- hydroxylated α-Al2O3(0001), with 15.3 bridging OH per nm², reaction O-H* + Ti(C5Me5)(OMe)3 → O-Ti(C5Me5)(OMe)2* + MeOH (first ligand exchange), 1.37 nm² cell: rev-vdW-DF2//r²SCAN+rVV10 (remark: r2SCAN+rVV10 missed its lab check on barriers) reaction barrier with respect to the adsorbed initial state 1.23 eV, transition-state energy relative to the separated reactants 0.28 eV, overall ΔE‡ including the desorption step (greatest rise from any state to any that follows it) 1.23 eV